First-principles data

At the r2SCAN+rVV10//rev-vdW-DF2 level, Si(CH3)2(CHCH2)* dissociating to Si(CH3)2* + CH2CH* on Al/Cu-terminated θ-CuAl2 (101) (remark: not checked against measurements) shows a surface reaction energy ΔE, each adsorbate in its own cell of -0.02 eV. At the RPBE//r2SCAN+rVV10 level, an initially clean TiO2-ended tetragonal SrTiO3(001) slab in which 9.9 O nm⁻² have each been replaced by 2 F (in-plane supercell area: 1.21 nm2) (remark: a rebuilt layer, which a real surface needn't reach; the slab may be too thin) shows a surface-modification-induced change in vacuum level relative to the electrostatic potential at the slab center of 0.77 eV.